Calculated properties

formula	system	theory	remark	result
thermal atomic layer deposition of Mo on Mo(111) from MoOCl4 and B2H6, with MoOCl4 dosed first	doses: 10 Pa for 2 s then 100 Pa for 10 s, with 5 s purges	a mean-field microkinetic model on rev-vdW-DF2 (worse than guessing on published processes)	this model missed its lab check; saturation is unsure, as dense layers rebuild the surface; by-products leave only because the model's crowding weakens their binding; self-limited growth	net growth per cycle (GPC) of Mo at 300 °C 4.3 atoms/nm²
thermal ALD of Mo5Si3 on Si-terminated Mo5Si3(110) using MoBr4 and then Si3H8	doses: 10 Pa for 2 s then 100 Pa for 10 s, with 5 s purges	a mean-field microkinetic model on RPBE//rev-vdW-DF2 (worse than guessing on published processes)	this model missed its lab check; growth from the precursor alone may be false; some by-products' volatility is assumed; no growth of Mo5Si3; that may be false, as this functional puts deposition too far uphill	net growth per cycle (GPC) of Mo at 100 °C 0.00 atoms/nm²; net growth per cycle (GPC) of Si at 100 °C 0.00 atoms/nm²; net growth per cycle (GPC) of Mo at 200 °C 0.00 atoms/nm²; net growth per cycle (GPC) of Si at 200 °C 0.00 atoms/nm²
thermal MoO2Br2/N2H4 ALD of Mo2N on β-Mo2N(001) with Mo/N termination	doses: 10 Pa for 2 s then 100 Pa for 10 s, with 5 s purges	a mean-field microkinetic model on optB88-vdW//rev-vdW-DF2 (worse than guessing on published processes)	this model missed its lab check; the model lacks some of a nitride's states, so a lack of growth may be false; saturation is unsure, as dense layers rebuild the surface; self-limited growth, off the film's composition	net growth per cycle (GPC) of Mo at 400 °C 1.1 atoms/nm²; net growth per cycle (GPC) of N at 400 °C 1.1 atoms/nm²
thermal ALD of MoSi2 on Si-terminated hexagonal MoSi2(10-11) from Mo(N(CH3)2)4, then SiH4, then H2	doses: 10 Pa for 2 s then 100 Pa for 10 s then 100 Pa for 10 s, with 5 s purges	a mean-field microkinetic model on r2SCAN+rVV10//rev-vdW-DF2 (worse than guessing on published processes)	this model missed its lab check; growth from the precursor alone may be false; the model has no sink for the precursor's carbon, so any that stays limits growth; saturation is unsure, as dense layers rebuild the surface; unlimited, CVD-like growth from an endless supply of gas, off the film's composition	net growth per cycle (GPC) of Mo at 300 °C 79000 atoms/nm²; net growth per cycle (GPC) of Si at 300 °C 2600 atoms/nm²